At the hybrid DFT (HSE06) level, CdZn₄O₅ [R3m] shows a calculated direct band gap of 1.700 eV.